We ran r²SCAN on U2WOs2 (Cmcm) and found that its average volume per atom is 17.7 Å³/atom.
When NaBa3Rh (P6_3/mmc) is calculated with r2SCAN+rVV10, the average volume per atom is 45.4 Å³/atom.